First-principles data

LaO₂Te₂Y [Aea2, no. 41] | r2SCAN+rVV10 (remark: doubtful: it includes the strain energy of another functional's geometry) | excess enthalpy over a mechanical mixture of Cmce LaTeO and Cmce YTeO 12.13 meV/atom
(101)-oriented In₂Ir₃V surface [P4/mmm, no. 123], thickness t = 11.2 Å | rMS-RPBEl | WF 4.2 eV
Cu₂La₂O₅ [C2/m, no. 12] | hybrid DFT (HSE06) | electronic DOS in a window of about ±0.4 eV centered on the Fermi energy 0.163 states/eV per atom
MoRh₂ [Pnma, no. 62], Fe_Rh (site 1 of 2), 1 in every 16 substituted | BEEF-vdW (remark: doubtful: it includes the strain energy of another functional's geometry) | substitution energy E_sub 0.7 eV
(101)-oriented Bi₂IrSc₄ surface [I4/mcm, no. 140], thickness t = 12.3 Å | DFT-PBEsol | surface energy σ 1.3 J/m^2
MgTiIrAl [F-43m], (110) surface, 13.1 Å film | r2SCAN+SOC | surface energy σ 1.9 J/m^2
AuSn₂Zr₆ [P31m, no. 157], neutral Snᵢ, 27-site supercell | r2SCAN+D3(BJ)+SOC | electronic DOS in a window of about ±0.4 eV centered on the Fermi energy 0.707 states/eV per atom
A15 CoV₃, Cr_V, 1 in every 24 substituted | DFT (r2SCAN) | a-axis lattice constant 4.609 Å | doped-site bond distance d_avg, averaged over the 14 nearest neighbours 2.665 Å | relative variation of the volume per atom -0.457 %
(100)-oriented InIr surface [C2/m, no. 12], thickness t = 17.4 Å | DFT (LDA) (remark: doubtful: the cells may differ in a second way, such as a distortion that only some of them made, so their differences needn't come from the stated change) | electronic DOS in a window of about ±0.2 eV centered on the Fermi energy 0.768 states/eV per atom
strontium pyrophosphate [C2/m, no. 12] | hybrid DFT (HSE06) | calculated bandgap energy 6.7 eV
Pb₃Th₅ [P6₃/mcm, no. 193], Ga_Pb, 1 in every 12 substituted | DFT (r2SCAN) | a-axis lattice constant 9.516 Å | c-axis lattice parameter 6.517 Å | doped-site bond distance d_avg, averaged over the 11 nearest neighbours 3.413 Å | relative variation of the volume per atom -0.894 %
Ca₂O₇Ru₂ [Fd3̄m, no. 227], Mg_Ca, 1 in every 8 substituted | DFT (r2SCAN) | a-axis lattice constant 10.13 Å | doped-site bond distance d_avg, averaged over the 2 nearest neighbours 1.967 Å | relative variation of the volume per atom -0.947 %
Pd₅Yb [P6/mmm, no. 191] | DFT (r2SCAN) (remark: doubtful: two programs disagree under PBEsol) | electronic DOS in a window of about ±0.4 eV centered on the Fermi energy 0.776 states/eV per atom
La2ScZn3Ga4 [C222], Sn substituting for Zn (4-fold site), 1 in 9 | DFT (r2SCAN) | a-axis lattice constant 6.194 Å | b 6.171 Å | c-axis lattice parameter 10.97 Å | doped-site bond distance d_avg, averaged over the 4 nearest neighbours 2.831 Å | relative variation of the volume per atom 1.354 %
CaPtZn₂ [R3m, no. 160] | MVS | electronic DOS in a window of about ±0.2 eV centered on the Fermi energy 0.449 states/eV per atom | mean Fermi velocity ⟨vF⟩ 6.909 10⁵ m/s
tin sesquiselenide [Pnma, no. 62] | hybrid DFT (HSE06) | calculated bandgap energy 0.9 eV